First-principles data

| Crystal | Symmetry | Case | Functional | Density [g cm⁻³] | ⟨dNN⟩ [Å] | Lattice parameter along the a axis [Å] | Length of lattice vector b [Å] | Lattice constant c [Å] | Conventional-cell β [degrees] |
|---|---|---|---|---|---|---|---|---|---|
| monoclinic MgCdScN | P2/m | m/n superlattice, m = 1, n = 1 | r2SCAN meta-GGA | 4.498 | 2.395 | 5.771 | 3.279 | 7.852 | 103.5 |